Calculated properties

compound; symmetry; case; theory; remark; ΔEb for electron capture, q = +1 (classical, from potential energy curves along the configuration coordinate) [eV]
α-Al2O3; No. 167; complex formed by a C-on-Al substitution and a vacant O site, net spin 0 μB at charge +1 and 1 μB at charge 0, in a metastable form at charge 0; HISS; "one charge is never the lowest (negative U); from an extrapolated curve; such barriers missed their lab check, and real ones can be far lower"; 1.00